DFT results

wurtzstannite Cu2S4SnZn was studied in r²SCAN, where its rigidity modulus equals 32 GPa and its Young's modulus E equals 84 GPa.